Pb₃SeTe₂ (Pmmn) by HSE06 → ΔE_f -0.51 eV/atom
CrNTa (P31m) by r2SCAN → ΔE_f -0.54 eV/atom
AgBPt₂ (P2₁/m), (110) face, 12.5 Å film by PBEsol → work function φ 5.08 eV
MoSTe, rhenium dopant on a molybdenum site (8-fold site) in a sheet, 1 in 12 by HSE06 → calculated largest energy gap near the Fermi level 1.063 eV, calculated energy gap between occupied and unoccupied states 0.000 eV